Simulation summary

r2SCAN+U+rVV10 predicts that triclinic MnNbP2O6 (P-1, No. 2) has a ΔE vs. competing phases of 91 meV/atom and a DOS(EF) of 0.06 per eV per atom.

r2SCAN meta-GGA gives KCu2Cl4F (P-1) (remark: the magnetic order is undecided) a maximum magnetic moment on an individual atom of 0.70 μ_B, a spontaneous magnetization of 0.00 T and a ferromagnetic stabilization energy relative to the lowest competing magnetic order of -8 meV per magnetic atom.

HSE06 hybrid DFT gives AgAt (F-43m) a calculated energy gap of 1.43 eV.

r2SCAN meta-GGA predicts that orthorhombic Pd6SiB (Pmc2_1, No. 26) has a theoretical density of 10.32 g/cm^3, an E_coh per atom of 4.83 eV/atom and a DOS(EF) of 0.406 per eV per atom.

r2SCAN meta-GGA gives tetragonal CaAlSn5 (P4/mmm, No. 123) an atomic volume of 26.6 Å3/atom.

r2SCAN+rVV10 predicts that monoclinic silicon monoselenide (C2, No. 5) has a calculated min. direct gap of 1.92 eV.

r2SCAN meta-GGA gives cubic LuNi2O4 (Fd-3m, No. 227) an enthalpy of formation of -1.96 eV/atom.

r2SCAN+rVV10 predicts that orthorhombic V5As2Se4 (Pnnm, No. 58) has a maximum magnetic moment on an individual atom of 1.98 μ_B, a spontaneous magnetization of 0.00 T and a modulus of the electron spin polarization P(EF) of 0.00 %.

r2SCAN meta-GGA predicts that trigonal CaBe2P2 (P-3m1, No. 164) has a theoretical density of 2.49 g/cm^3, a ΔE vs. competing phases of -120 meV/atom and an E_coh per atom of 4.15 eV/atom.

r2SCAN meta-GGA gives orthorhombic La2V2Ge3 (Ima2, No. 46) an atomic volume of 23.5 Å3/atom.

HSE06 hybrid DFT gives monoclinic ZrSe2S (P2_1/m, No. 11) a calculated min. direct gap of 1.39 eV.

r2SCAN meta-GGA gives orthorhombic CaCu2Co2AuGe2O12 (Pnnn, No. 48) an enthalpy of formation of -1.37 eV/atom.

r2SCAN+rVV10 predicts that triclinic Cu3Nb2N3S (P1, No. 1) has an atomic volume of 11.9 Å3/atom.

r2SCAN+rVV10 gives LiAlHO (Pm) a net magnetization of 0.00 μB per atom.

r2SCAN meta-GGA gives the (10-17) surface of Ta2Mn3Al (R-3m) a vacuum work function of 4.12 eV.

r2SCAN+rVV10 predicts that the (0001) surface of MoAgAsS (P63mc) (remark: may be polar) has a surface energy σ of 1.01 J m⁻².